First-principles data

crystal  symmetry  system  theory  50% thermal conductivity accumulation frequency at 100 nm grain size [cm^-1]  90% thermal conductivity accumulation frequency at 100 nm grain size [cm^-1]
YAsO3  R3m  calculated at 600 K  r2SCAN meta-GGA  62  143
Cu2GaAlSe2S2  C2  at 300 K  r2SCAN meta-GGA  48  96
LuY7O12  I212121  at 300 K  r2SCAN meta-GGA  72  175
Ba2Mn2OSe2F2  I4/mmm  calculated at 300 K  r2SCAN meta-GGA  68  219
sodalite-type Li4Al3Si3O12Cl  -  calculated at 300 K  r2SCAN meta-GGA  74  215
magnesium manganite  I41/a  calculated at 600 K  r2SCAN+U  101  296
Cu2ZnSnSe3S  P1  calculated at 300 K  r2SCAN meta-GGA  45  84
Li2WO3(TeO3)  P21/c  at 300 K  r2SCAN meta-GGA  46  160
copper tungstate  P-1  calculated at 600 K  r2SCAN meta-GGA  61  292
Ca2GaGeN  P21/m  calculated at 600 K  r2SCAN meta-GGA  61  144
CoFeAlO4  P4122  calculated at 300 K  r2SCAN+U  97  225
Ca3MgMnO6  R-3c  calculated at 300 K  r2SCAN+U  119  309
Ba2PCl  R-3m  calculated at 300 K  r2SCAN+rVV10  56  99
lanthanum tantalate  P2/c  calculated at 300 K  r2SCAN meta-GGA  82  349
CaFe2O4-type BaHo2O4  -  calculated at 300 K  r2SCAN meta-GGA  82  147
CuAlSiSe4  I-4  calculated at 600 K  r2SCAN meta-GGA  43  84
PdAuTeO6  C2/c  at 600 K  r2SCAN meta-GGA  72  183
BaYAgTe2S  Cmcm  calculated at 300 K  r2SCAN+rVV10  43  106
Hf3Ni4Bi2Sb2  I-42m  calculated at 300 K  r2SCAN meta-GGA  56  121
BaZnTiSe4  P4/nbm  at 300 K  r2SCAN+rVV10  42  105
Mg3Nb2O8  Cmce  calculated at 300 K  r2SCAN meta-GGA  93  243
Na5GdMo4O16  I41/a  calculated at 300 K  r2SCAN meta-GGA  42  165
CrWO4  Cmmm  calculated at 300 K  r2SCAN+U  132  312
CuZrNS  R-3m  calculated at 300 K  r2SCAN meta-GGA  103  448